Simulation summary

MACE-MPA-0 (machine-learned potential) gives monoclinic AgYS₂ [P2/m, #10] a ΔE_f of -1.3 eV/atom.
PET-OMat-S (machine-learned potential) predicts that Nb2Mo4IrPt [Pmmm] has a volume per atom of 16 Å3/atom.
WC predicts that cubic Ta₃HfC₄ [Pm3̄m, #221] (remark: doubtful: it includes the strain energy of another functional's geometry) has a ΔE_f of -0.8 eV/atom.
r²SCAN+SOC predicts that PbGa2Te4 [Cccm] has an orientationally averaged effective hole mass (harmonic average) of 0.450 m_0.